DFT results

orthorhombic PtNi5Co4 in Amm2, orthorhombic was studied in HSE06 (remark: doubtful: it includes the strain energy of another functional's geometry), where its energy of mixing from Co2Pt3 and Co2Ni3 in the I4/mmm structure equals -31.76 meV/atom.
Within HSE06, neutral Al on the Ta site in hexagonal AlIrTa in P-62m, hexagonal (27-atom supercell, elemental reference states) (remark: doubtful: it includes the strain energy of another functional's geometry) is found to have a defect formation energy of -0.10 eV.
Within PET-OMat-S (machine-learned potential), a (101)-oriented surface of tetragonal Al4Pd5Ta in P4/mmm, tetragonal (slab thickness = 11.6 Å) is found to have a surface energy of 1.64 J/m2.
Sb5As3Se12 in Pm was studied in SOGGA (remark: doubtful: it includes the strain energy of another functional's geometry), where its energy of mixing from Sb2Se3 and As2Se3 in the Pnma structure equals 11.25 meV/atom.